Simulation summary

Calculations on interstitial F in the subsurface of Si-terminated IrSi(011) (axes b < a < c, 1.3 F atoms/nm², most stable site 2.15 to 4.3 Å deep) with rev-vdW-DF2 (remark: a whole plane shifted sideways, so it may depend on the slab's size) yield a largest atomic displacement in the host lattice of 0.74 Å and an energy penalty for host lattice deformation of 2.22 eV.

With r2SCAN meta-GGA, we obtain for N-site Sn in VN in P-6m2 (remark: not checked against measurements) a Sn impurity formation energy, referenced to bulk Sn and N2 of 12.95 eV.

With rev-vdW-DF2, we obtain for H adatom on Mo(321) already carrying 1.2 C6H6 species/nm² (lateral cell area: 1.67 nm²) a shortest adsorbate-to-substrate H–Mo bond distance of 1.90 Å.

With HSE06 hybrid DFT, we obtain for a complex of Si-site Sc and Si-site Mg in 4H-SiC (4H polytype, charge 0, spin 3/2, on the hexagonal site of Si and the quasi-cubic site of Si, about Cs symmetry, nucleus: Si with 4 C at 1.82 to 1.89 Å, 1.82 Å from the atom with the most spin, mean of 2 alike) (remark: the ground state is unsure; the isotropic part lacks core polarization) a ²⁹Si HFC Axx (principal value of smallest magnitude) of 9.42 MHz, a ²⁹Si hyperfine parameter A2 (principal values ordered by magnitude) of 9.74 MHz and a largest-magnitude principal value of the ²⁹Si hyperfine tensor of 10.2 MHz.

Calculations on MoF6(ads) on Si-terminated t-MoSi2(112) (Cl precoverage = 6.5 nm⁻²) (lateral cell area: 1.24 nm²) with r2SCAN+rVV10//rev-vdW-DF2 (remark: the same calculation in rev-vdW-DF2 missed its lab check on clean surfaces; the surface itself rearranges; the layer rearranges into a higher form than its reference, and a lower one may exist; may include a further rebuilding of the surface) yield an adsorption energy (negative values indicate binding) of -1.46 eV.

With RPBE ΔSCF on r2SCAN+rVV10 geometries, we obtain for a Zn atom (in C2H5Zn; bonded to C, and to 4 Cu of the surface) of the adsorbed product of the step ZnEt2 → ZnEt* + Et* on pristine Cu(100) (at a coverage of 0.99/nm²) (remark: not checked against measurements; the product may have lower forms) a work-function-corrected Zn 2p3/2 core-level shift relative to Zn bonded to 2 C in gaseous ZnEt2 (adsorbate-free surface Φ added) of -2.73 eV.

Calculations on an O atom (bonded to 2 In and 2 Zn; 3.45 Å from the defect) at interstitial H (charge -1; as a hydroxyl; nearest metals Zn at 2.4 Å, Zn at 2.9 Å, In at 2.9 Å, Zn at 2.9 Å and In at 3.0 Å) in a-In-Zn-O (cation ratio In:Zn = 1:3) with HSE06 on r2SCAN geometries (remark: such values missed their lab check; a learned potential made the glass; it may ionize in a larger cell; metals trap two of the electrons, and in HSE06 such forms are almost never as stable as charge +1; includes a lasting rearrangement of the glass) yield a nuclear quadrupole coupling constant C_Q of ¹⁷O of -2.71 MHz.

Calculations on an ordered alloy with Se on 1 of 8 As sites in GaAs in F-43m (neutral Ga8As7Se cell of symmetry F-43m) with RPBE yield an average lattice parameter a referred to the host unit cell of 5.863 Å.

Calculations on the reaction Rh(cod)Cp(g) + 5/4 CH3OH(g) → Rh(s) + 13/8 cod(g) + 5/4 HCHO(g) (cod: 1,5-cyclooctadiene) with ωB97M-V with measured sublimation enthalpies (remark: this method missed its lab check) yield a reaction enthalpy at 298 K of 0.28 eV.

With r2SCAN+rVV10, we obtain for the etch step (*O)3SnF + HF(g) → (*O)2SnF2···*OH (HF adding across the Sn-O back bond; Sn in place of the reacting Si atom) on hydroxylated (101) face of α-cristobalite (SiO2) bearing 4.9 Q³ silanols per nm² (1.63 nm² slab model) (remark: the product has a lower form) a calculated thin-slab band gap including surface states with the products adsorbed of 4.84 eV.

Calculations on the fourth intermediate in the aqueous cleavage of the Ge-N bond of GeF3-NHGe(OH)3 (a cluster model of the oxidised surface of a nitride of Ge) by acid hydrolysis with H3O⁺ (3 further explicit waters, etchant at 1 mol/L, associative path; at this point: adduct) with ωB97M-V/SMD//B3LYP-D4 yield a bond order (Wiberg) of the Ge–N linkage to the departing fragment of 0.48, a q_IAO(central Ge) of 1.81 e and a leaving-nitrogen IAO charge of -0.88 e.

Calculations on Ti diffusion by exchange with a vacancy in Ni3Si in Pm-3m (substitutional on the Ni site, paired with V_Ni) with r2SCAN meta-GGA yield a titanium Bader net charge in the minimum-energy state of 1.42 e, a μ(Ti) in the lowest-energy state of 0 μB, a ground-state relaxation volume of 2.9 Å3, a shortest Ti–Ni interatomic distance in the most stable configuration of 2.37 Å and a shortest Ti–Si interatomic distance in the most stable configuration of 2.56 Å.

With r2SCAN+rVV10, we obtain for the reaction Ge2H6(g) → Ge2H5* + H* (dissociative adsorption) at the two atoms of the upper terrace's last dimer (bare Si and bare Si) on otherwise H-covered Si(001)-2×1 with rebonded SB steps (4.73 nm² cell) (remark: not checked against measurements) an adsorption energy before reaction (negative if bound) of -0.38 eV and a reaction energy ΔE, separated reactants → product of -2.56 eV.

With r2SCAN ΔSCF on r2SCAN+rVV10 geometries, we obtain for an N atom (bonded to 2 C and Hf; one of 2 alike) of intact adsorbed HfCp(NMe2)3 on pristine W(110) (at a coverage of 0.88/nm²) (remark: not checked against measurements; partly dissociated, with a bond stretched by over 18%) a core-level N 1s binding-energy shift (relative to N bonded to 2 C and Hf in gaseous HfCp(NMe2)3, a mean over 3 such atoms, after adding the adsorbate-free surface's work function) of -0.21 eV, an initial-state part of the N 1s shift (relative to N bonded to 2 C and Hf in gaseous HfCp(NMe2)3, a mean over 3 such atoms, after adding the adsorbate-free surface's work function) of 1.60 eV and a final-state (screening) part of the N 1s shift (relative to N bonded to 2 C and Hf in gaseous HfCp(NMe2)3, a mean over 3 such atoms, after adding the adsorbate-free surface's work function) of -1.81 eV.

Calculations on a Ga atom (bonded to 5 O; 3.89 Å from the defect) at an O vacancy holding one H (charge +1; as H on metal; the missing O was bonded to 2 Ga and 1 Zn; nearest metals Zn at 1.6 Å, Ga at 1.7 Å, Ga at 3.1 Å, Ga at 3.1 Å and Ga at 3.3 Å) in amorphous InGaZnO_x (In/Ga/Zn molar ratio 1/4/1) with r2SCAN meta-GGA (remark: such values missed their lab check; a learned potential made the glass) yield a ⁷¹Ga quadrupolar coupling constant C_Q of -13.4 MHz and an electric field gradient asymmetry parameter of 0.67.

With rev-vdW-DF2, we obtain for Ir(MeCp)(chd) adsorbed on Ir(100) (chd: 1,3-cyclohexadiene) (remark: an adsorbate's ring lies on the surface, and has nearly left its metal) a nearest-neighbor distance from adsorbate Ir to surface Ir of 2.65 Å, a shortest adsorbate-to-substrate C–Ir bond distance of 2.10 Å, a r_max(C–C), adsorbate-internal bonds of 1.54 Å and a maximum Ir–C bond distance in the adsorbate of 2.24 Å.